DFT results

Si3Bi4 in P-43m by PET-OMat-S (machine-learned potential) => cell volume per atom 32.4 Å³ per atom